Na2NiBeGa4As3 (R3m) was studied in DFT (PBEsol), where its intrinsic resistivity at 300 K equals 26.7 micro-ohm cm.

Within DFT (r2SCAN), Li1 N4 Zr3 (I4/mmm) is found to have an intrinsic resistivity at 300 K of 23.1 micro-ohm cm.

Within DFT (PBEsol), CoNi3Be5 (I4mm) is found to have an intrinsic resistivity at 300 K of 10.6 micro-ohm cm.

Within DFT (r2SCAN), Pt5HgZn4 (P4/mmm) is found to have an intrinsic resistivity at 300 K of 4.2 micro-ohm cm.

Within DFT (PBEsol), As2 Se1 Y3 (Immm) is found to have an intrinsic resistivity at 300 K of 16.4 micro-ohm cm.

Pt5Ge2 (C2/c) was studied in DFT (r2SCAN), where its intrinsic resistivity at 300 K equals 42.9 micro-ohm cm.

Within DFT (PBEsol), B2 C1 Zr2 (R-3m) is found to have an intrinsic resistivity at 300 K of 7.0 micro-ohm cm.

B6 Ti1 Zr2 (P6/mmm) was studied in DFT (PBEsol), where its intrinsic resistivity at 300 K equals 5.9 micro-ohm cm.

Within DFT (r2SCAN), Al2 B7 Be1 Tb2 (Amm2) is found to have an intrinsic resistivity at 300 K of 12.2 micro-ohm cm.

Within DFT (r2SCAN), C1 N2 Ti3 (Immm) is found to have an intrinsic resistivity at 300 K of 15.3 micro-ohm cm.

Ni2 Pr1 (Fd-3m) was studied in DFT (r2SCAN), where its intrinsic resistivity at 300 K equals 22.6 micro-ohm cm.

Within DFT (r2SCAN), Hf2 Os8 Sc4 Ta1 W1 (P4/mmm) is found to have an intrinsic resistivity at 300 K of 6.4 micro-ohm cm.

Al2 Cu1 Ni1 (Fm-3m) was studied in DFT (r2SCAN), where its intrinsic resistivity at 300 K equals 5.3 micro-ohm cm.

Within DFT (r2SCAN), Si7 Zr4 (P-4m2) is found to have an intrinsic resistivity at 300 K of 34.1 micro-ohm cm.

Within DFT (PBEsol), SnBi3Sb6 (R3m) is found to have an intrinsic resistivity at 300 K of 27.5 micro-ohm cm.

Al4 Ca1 Ge4 Mg1 Zn4 (P-3m1) was studied in DFT (r2SCAN), where its intrinsic resistivity at 300 K equals 13.2 micro-ohm cm.

ordered Ta0.2Nb0.8Cd (Amm2) was studied in DFT (r2SCAN), where its intrinsic resistivity at 300 K equals 42.7 micro-ohm cm.

Within DFT (r2SCAN), Os1 Re3 Tm2 (P63/mmc) is found to have an intrinsic resistivity at 300 K of 59.3 micro-ohm cm.

Within DFT (r2SCAN), Ta2V3Ge (P63/mmc) is found to have an intrinsic resistivity at 300 K of 109.4 micro-ohm cm.

Ge1 In3 O6 (Cmc21) was studied in DFT (r2SCAN), where its intrinsic resistivity at 300 K equals 31.6 micro-ohm cm.

Within DFT (r2SCAN), ZrBeBC (P-3m1) is found to have an intrinsic resistivity at 300 K of 30.8 micro-ohm cm.

Ge2 Tc5 W2 (I4/mmm) was studied in DFT (r2SCAN), where its intrinsic resistivity at 300 K equals 33.4 micro-ohm cm.

Within DFT (r2SCAN), Mg6 O3 Sn1 (P-3m1) is found to have an intrinsic resistivity at 300 K of 15.2 micro-ohm cm.

Ti3VMoC5 (R3m) was studied in DFT (r2SCAN), where its intrinsic resistivity at 300 K equals 56.3 micro-ohm cm.